First-principles data

1T-VTe2 [P-3m1], Ta substituting for V, 1 in 9 / vdW-DF2 / density of states within about 0.4 eV of the Fermi level 0.775 states/eV per atom / spin polarisation near the Fermi level 60.14 % / largest spin moment on one atom 1.525 μB
Ti4Zr2Co5Rh [I4/mmm] / r2SCAN / density of states within about 0.4 eV of the Fermi level 0.843 states/eV per atom
Co2 Nb2 Rh1 [P4/mbm, no. 127] / r2SCAN / density of states within about 0.4 eV of the Fermi level 0.839 states/eV per atom
Ir3 V1 [Pm-3m, no. 221], Hf_V, site fraction 1/8 / r2SCAN / density of states within about 0.4 eV of the Fermi level 0.544 states/eV per atom
D011 nickel trialuminide, Zn_Ni, site fraction 1/8 / PBEsol (remark: doubtful) / density of states within about 0.4 eV of the Fermi level 0.284 states/eV per atom
Ag1 Ga1 Sc1 [P-6m2, no. 187], Pd_Ag, doped with 25% palladium / r2SCAN / density of states within about 0.4 eV of the Fermi level 0.547 states/eV per atom
ZrSi2 [C2/c], Ga substituting for Si (next to 2 Si and 6 Zr), 1 in 20 / r2SCAN / density of states within about 0.4 eV of the Fermi level 0.210 states/eV per atom
Ca1 In1 Pd1 [P31m, no. 157] / HSEsol / density of states within about 0.4 eV of the Fermi level 0.405 states/eV per atom